Computed values

crystal & symmetry & theory & n(Fe 3d) per atom summed over filled states & occupied Fe 3d band centre relative to E$_F$ [eV] & n(Rh 4d) per atom summed over filled states & occupied Rh 4d band centre relative to E$_F$ [eV] & n(Ir 5d) per atom summed over filled states & occupied Ir 5d band centre relative to E$_F$ [eV] \\
\hline
IrRh$_2$Fe & I4/mmm & r2SCAN meta-GGA & 6.4 & -3.57 & 8.2 & -3.11 & 7.9 & -3.46 \\